{"formula": "Ag3PtAu4Al8", "sg": "No. 1", "xc": "MS1", "remark": "doubtful: it includes the strain energy of another functional's geometry", "formation energy referenced to the P-1 phases of AgAuAl2 and PtAuAl2 [meV atom⁻¹]": 3.434}